At the GGA-PBEsol level, Si substituting for Sb in CdSbS2Br (C2/m) (16.7% Si) shows a calculated largest energy gap near the Fermi level of 0.316 eV and a calculated energy separation between the highest filled and lowest empty states of 0.090 eV.
According to PBE0@PBE, a nitrogen-for-oxygen substitution (NO) (site 1 of 5) in Mg₂B₂O₅ (P1̄) (10% N substitution) (remark: doubtful) has a calculated largest energy gap near the Fermi level of 3.298 eV.
At the HSE06@PBE level, an arsenic-for-phosphorus substitution (AsP) (site 2 of 3) in ordered In₀.₅Al₀.₅P₀.₇₅Sb₀.₂₅ (Pm) (1 out of 12) shows a calculated largest energy gap near the Fermi level of 1.374 eV and a calculated energy separation between the highest filled and lowest empty states of 1.374 eV.
According to HSE, Mg₂ZnS₃ (P3̄m1) has a calculated largest energy gap near the Fermi level of 2.705 eV and a calculated energy separation between the highest filled and lowest empty states of 2.705 eV.